DFT results

Compound & Space group & Functional & Remark & Result \\
\hline
bilayer LuCl(OH)2 & - & r2SCAN+rVV10 & - & work of separation 0.780 J/m²; shear stiffness 45.7 GPa/nm; gap between the layers' outermost nuclei 0.936 Å \\
HfTiN2 & R-3m & r²SCAN & - & bulk modulus 274 GPa \\
Al(100) (Fm-3m)/SrMg₂Sb₂(10-11) (P-3m1) interface & - & r2SCAN+rVV10 & this method failed a lab check: work of separation & work of separation 0.692 J/m² \\
CdAs₂(110) (I4₁22)/SnTe(100) (Fm-3m) heterostructure, fit 2 & - & r2SCAN+rVV10 with HSE06 band edges & - & valence offset (film less substrate) -0.748 eV; conduction offset (film less substrate) -0.0930 eV \\
MoP(10-10) (P-6m2)/Ag(100) (Fm-3m) interface & - & r2SCAN+rVV10 & - & work of separation 1.88 J/m²; shortest distance across 2.39 Å; contact potential 1.09 eV \\
CaHfO3/Ba0.5Ca0.5Sn0.75Ti0.25O3 on SrTiO3(001) & - & a dielectric-dependent hybrid + spin-orbit coupling & this method failed a lab check: barrier for electrons & electron barrier from the first layer into the second -1.67 eV \\
HfSe₂(0001) (P-3m1)/InSb(110) (F-43m) interface & - & r2SCAN+rVV10 & - & work of separation 0.211 J/m²; shortest distance across 3.52 Å; interface dipole 0.358 eV \\
P63/mmc Ti3SiC2(0001) on Fm-3m ThN(100) & - & r2SCAN+rVV10 & - & work of separation 3.00 J/m²; shortest distance across 3.08 Å; contact potential 2.70 eV \\
double perovskite Sr₂CaMoO₆ & - & r²SCAN & - & density 4.90 g/cm³; energy above competing phases -21 meV/atom; cohesive energy 5.77 eV/atom \\
Zn₂SnO₄(001) (Imma) [spinel (100)]/AlInP₂(100) (P-4m2) [zincblende (110)] heterostructure & - & r2SCAN+rVV10 with HSE06 band edges & - & valence offset (film less substrate) -2.13 eV; conduction offset (film less substrate) -1.50 eV \\
NaCl(110) (Fm-3m)/Rb₃AuO(110) (Pm-3m) heterostructure, fit 2 & - & r2SCAN+rVV10 with HSE06 band edges & - & valence offset (film less substrate) -4.30 eV; conduction offset (film less substrate) 1.41 eV \\
Pn-3m Cu2O(110) on Fm-3m PbS(110) & - & r2SCAN+rVV10 with HSE06 band edges & - & valence offset (film less substrate) -0.0778 eV; conduction offset (film less substrate) 1.43 eV \\
film of PtSn(10-11) (P6₃/mmc) on ZnTe(100) (F-43m) & - & r2SCAN+rVV10 with HSE06 band edges & this method failed a lab check: a barrier's change between two metals on one substrate & electron barrier 1.07 eV; hole barrier 0.962 eV \\
I4/mmm MoSi2(101) on P4mm PbTiO3(100) & - & r2SCAN+rVV10 & this method failed a lab check: work of separation & work of separation 1.76 J/m² \\
Al₄CO₄(010) (Cmc2₁)/SnS(100) (Pnma) heterostructure & - & r2SCAN+rVV10 with HSE06 band edges & - & valence offset (film less substrate) -3.69 eV; conduction offset (film less substrate) 0.285 eV \\
Al(111) (Fm-3m)/DyH₂(111) (Fm-3m) interface & - & r2SCAN+rVV10 & - & work of separation 1.51 J/m²; shortest distance across 2.08 Å; contact potential 1.13 eV \\